1. gas-phase formation of NbCl4I and HCl from NbCl5 and HI by protonolysis: transition-state theory with Eckart tunneling on ωB97M-V//ωB97X-D3(BJ) (remark: this method missed its lab check on rates) high-pressure-limit log₁₀(reaction efficiency per collision) at 100 °C -8.5, high-pressure-limit log₁₀(reaction efficiency per collision) at 200 °C -7.5, high-pressure-limit log₁₀(reaction efficiency per collision) at 300 °C -6.8, high-pressure-limit log₁₀(reaction efficiency per collision) at 400 °C -6.3